{"compound": "ordered Zr0.75Ti0.25Sb0.5As0.5", "space_group": "P3m1", "system": "Sb_Ti^{0}, 32-site supercell, all Δμ = 0 relative to the elemental phases", "method": "PET-MAD-S 1.6 (machine-learned potential)", "defect formation energy [eV]": 3.58}
{"compound": "wollastonite-type calcium metagermanate", "experiment": "formation enthalpy -1285.3 kJ/mol (triclinic, 298 K)", "method": "r²SCAN", "formation energy from the elements [eV atom⁻¹]": -2.52}
{"compound": "YInSnBr6", "space_group": "P312", "system": "(11-20) slab, thickness t = 11.1 Å", "method": "HSE", "E_vac − E_VBM [eV]": 6.42}
{"compound": "RuRh2", "space_group": "I4/mmm", "system": "(001) slab, thickness t = 11.3 Å", "method": "r²SCAN", "D(E) averaged from about 0.2 eV below to about 0.2 eV above EF [states/eV per atom]": 1.096}